Computed values

| Compound | System | Theory | Remark | Electric quadrupole coupling constant C_Q of the O-17 nucleus [MHz] | Quadrupolar asymmetry parameter η_Q |
|---|---|---|---|---|---|
| InGaZnO4 in a low-density amorphous state at 5.24 g/cm³ | O atom (bonded to 1 In and 2 Ga; 3.54 Å from the defect) at an O vacancy holding one H (charge +1; as H on metal; the missing O was bonded to 2 In, 1 Ga and 1 Zn; nearest metals Ga at 1.8 Å, Zn at 2.0 Å, In at 2.5 Å, In at 3.1 Å and In at 3.7 Å) | r2SCAN | such values missed their lab check; a learned potential made the glass | 5.49 | 0.08 |